First-principles data

InP(110) (clean surface), surface In atom (bonded to 3 P, and to N of the adsorbate; 0.3 Å below the adsorbate-free surface's top heavy atom) beside intact adsorbed HfCp(NMe2)3, adsorbed at a surface density of 0.68 × 10¹⁴ per cm²
functional: r2SCAN ΔSCF on r2SCAN+rVV10 geometries
remark: its lab check passed, but had no case like this; its calibration, in a metal, may not carry over
core-level In 3d5/2 binding energy (from the vacuum level of the adsorbate-free surface, calibrated to one measured line): 449.12 eV

bare monoclinic HfO2(001), In atom (bonded to 3 C, and to O of the surface) of intact adsorbed InMe3, coverage 0.95 per nm²
functional: HSE06 ΔSCF on r2SCAN+rVV10 geometries
remark: its lab check passed, but had no case like this; the surface is metastable, as it has a lower form; its calibration, in a metal, may not carry over
core-level In 3d5/2 binding energy (from the vacuum level of the adsorbate-free surface, calibrated to one measured line): 450.23 eV